With PBEsol ΔSCF on r2SCAN+rVV10 geometries, we obtain for a surface Ru atom (bonded to 9 Ru, and to O of the adsorbate; 1.2 Å below the adsorbate-free surface's top heavy atom) beside intact adsorbed SiMe3(OH) on Ru(0001) with one hcp-bound O atom per four top-layer Ru atoms (2×2 periodicity) (0.99 nm⁻² coverage) (remark: its lab check passed, but had no case like this) a binding energy of the Ru 3d5/2 photoemission line (zero at the Fermi level, calibrated using one measured line) of 279.75 eV and a Ru 3d5/2 core-level shift with respect to the substrate line of -0.24 eV.